First-principles data

[PBEsol] Ga2Ir2LaSr (P-3m1, No. 164), (11-20) facet, film thickness 8.6 Å: work function = 3.19 eV
[PBEsol] Cu5Sc6Zn (Cmmm, No. 65), (010) facet, film thickness 13.7 Å: work function = 3.59 eV
[r2SCAN] ordered Zr0.5Ti1.5VC3 (C2/m, No. 12), (110) facet, film thickness 8.7 Å: work function = 3.88 eV
[r2SCAN] Ni2AgAl3 (P3m1), (11-20) surface, 4.2 Å film: work function = 4.47 eV
[PBEsol] Bi2NiTi4 (I4/mcm, No. 140), (100) facet, film thickness 10.5 Å: work function = 4.18 eV
[TASK] Ir (iridium), slab model of the (0001) surface, approximately 13 Å thick, with Pt on the outermost Ir sites: work function = 5.32 eV
[PBEsol] SrMgAuAg (R3m), (11-20) surface, 7.0 Å film: work function = 3.49 eV
[vdW-DF2] GaPt5Zn4 (P4/mmm, No. 123), (101) facet, film thickness 8.4 Å: work function = 5.19 eV
[HISS] Nb3Au (P4/mmm), (110) surface, 9.5 Å film: work function = 4.38 eV
[r2SCAN] CoCu4 (R-3m, No. 166), (0001) facet, film thickness 10.3 Å: work function = 4.88 eV
[r2SCAN] GeNiSiY (Cmcm, No. 63), (001) facet, film thickness 8.0 Å: work function = 4.17 eV
[OFR2] Mo2NbS2Se4 (Cm, No. 8), two-dimensional crystal, 2-layer: work function = 5.54 eV
[PBEsol] RhPtNi2 (I-4m2), (100) surface, 3.6 Å film: work function = 5.29 eV
[r2SCAN+SOC] Sr2Pt2GaAl (Ibam), (110) surface, 11.4 Å film: work function = 3.04 eV
[PBEsol] MgPPd3 (P21/m, No. 11), (010) facet, film thickness 3.9 Å: work function = 4.50 eV
[HISS] Au4Ba3 (Immm, No. 71), (100) facet, film thickness 10.9 Å: work function = 2.92 eV